Simulation summary

Q: What does r2SCAN+rVV10 give for rhombohedral MgGeTe2 (space group R-3m)?
A: The net moment is 0.00 μB per atom.

Task: estimate the r2SCAN+rVV10 result for monoclinic Cs2Te2S (space group Cc).
Answer: net moment 0.00 μB per atom

Task: estimate the r2SCAN result for monoclinic TlTaO3 (space group C2/m).
Answer: net moment 0.00 μB per atom

Task: estimate the r2SCAN result for cubic Be4SbO7 (space group F-43m).
Answer: net moment 0.08 μB per atom

Q: What does r2SCAN give for trigonal NH4Ga4F12 (space group P3m1)?
A: The net moment is 0.00 μB per atom.

Task: estimate the HSE06 result for orthorhombic CaTa2O4 (space group Pbcn).
Answer: net moment 0.00 μB per atom

Task: estimate the r2SCAN result for orthorhombic HfCuSi (space group Pnma).
Answer: net moment 0.00 μB per atom

Q: What does r2SCANh give for tetragonal LiCa2BiTi4O12 (space group P4_2mc)?
A: The net moment is 0.00 μB per atom.

Q: What does r2SCAN give for hexagonal Li2TaNbO4 (space group P-6m2)?
A: The net moment is 0.00 μB per atom.

Q: What does r2SCAN+rVV10 give for LiAlSiS4 (space group Pc)?
A: The net moment is 0.00 μB per atom.

Q: What does r2SCAN give for triclinic Ba3GaN3HF (space group P-1)?
A: The net moment is 0.00 μB per atom.

Q: What does r2SCAN give for orthorhombic Sc3TiTa (space group Pnma)?
A: The net moment is 0.00 μB per atom.

Q: What does r2SCAN give for hexagonal Ti2Nb3W5Si8N22 (space group P-6m2)?
A: The net moment is 0.00 μB per atom.

Task: estimate the r2SCAN result for tetragonal Sn3O4 (space group P4_2/mbc).
Answer: net moment 0.00 μB per atom

Q: What does r2SCAN give for cubic TaPtGa (space group F-43m)?
A: The net moment is 0.00 μB per atom.

Task: estimate the HSE06 result for hexagonal NaSnSb (space group P6_3mc).
Answer: net moment 0.00 μB per atom

Q: What does r2SCAN+rVV10 give for tetragonal ordered BeSe0.8S0.2 (space group I-4)?
A: The net moment is 0.00 μB per atom.

Task: estimate the r2SCAN+U result for orthorhombic PtVO4 (space group Pmc2_1) (remark: the magnetic order is undecided).
Answer: net moment 0.00 μB per atom

Task: estimate the PBEsol result for Zr2Ir2GeTe (space group P-4m2).
Answer: net moment 0.00 μB per atom

Q: What does r2SCAN+rVV10 give for orthorhombic Na2AuAs (space group Cmcm)?
A: The net moment is 0.00 μB per atom.

Task: estimate the r2SCAN result for orthorhombic MoO3 (space group Ama2).
Answer: net moment 0.00 μB per atom

Task: estimate the r2SCAN result for rhombohedral Co2Sn3Te3 (space group R-3).
Answer: net moment 0.00 μB per atom

Task: estimate the r2SCAN result for monoclinic RuSiSe (space group P2_1/c).
Answer: net moment 0.00 μB per atom

Q: What does r2SCAN+rVV10 give for MnZnAl2Sb2Te2 (space group R3m)?
A: The net moment is 0.00 μB per atom.